Simulation summary

- VSbRh6 (P4/mmm): PET-OMAD-S (machine-learned potential) excess enthalpy over a mechanical mixture of Pm-3m VRh3 and Pm-3m SbRh3 -3.837 meV atom⁻¹